Ni3Al (Pm-3m), Cu3Au-type (L1_2), tensile loading in the [110] direction, zero transverse and shear stresses by DFT (PBEsol) (remark: not checked against measurements) => engineering tensile strain at the peak stress 7.5 %
MgF2 (P42/mnm), rutile-type, [100] uniaxial tension, all other stress components relaxed by r2SCAN meta-GGA (remark: not checked against measurements) => engineering tensile strain at the peak stress 27.5 %
AlN (F-43m), in tension along [100], other stresses relaxed by r2SCAN meta-GGA (remark: not checked against measurements; in r2SCAN an instability sets in before the peak) => engineering tensile strain at the peak stress 45 %